DFT results

Crystal & Case & Theory & Minimum Wiberg bond order between Mn and a carboxyl O of the ligand & Largest Wiberg bond index between Mn and a carboxyl O of the ligand & Lowest Mn–O(H2O) WBI & Maximum manganese–water bond order (Wiberg) \\
\hline
[Mn(C₆H₅O₇)(H₂O)₄]⁻(aq) & octahedral, sextet, ligand bound by 2 carboxyl O, protonated at alcohol O; ligand, in any protonation state: citrate & ωB97M-V/SMD//B3LYP-D4 with no outer waters & 0.17 & 0.20 & 0.13 & 0.16 \\